Formula & Symmetry & System & Theory & Remark & Equilibrium activation energy of diffusion by Os vacancies, from its most stable site (Os-rich) [eV] & Equilibrium activation energy of diffusion by Os vacancies, from its most stable site (Al-rich) [eV] \\
\hline
OsAl & Pm-3m & solute Fe atoms, rich limits from the elemental reference phases or the onset of spontaneous vacancy formation, neglecting secondary compound phases & optB86b-vdW on r2SCAN geometries & the same calculation in r2SCAN missed its lab check; this route is in doubt & 4.06 & 3.22 \\